1. YSc<sub>4</sub>InN<sub>6</sub> in Pm, No. 6, neutral nitrogen vacancy (next to 2 In, 3 Sc and 1 Y), 24-atom cell, from the pure elements: DFT (LDA) (remark: doubtful: it includes the strain energy of another functional's geometry) E<sub>f</sub> 2.65 eV
2. Sc<sub>3</sub>CoAl<sub>3</sub>Sn<sub>2</sub> in P31m, No. 157, neutral tin antisite on the scandium site, 27-atom cell, from the pure elements: DFT (r2SCAN) E<sub>f</sub> 2.79 eV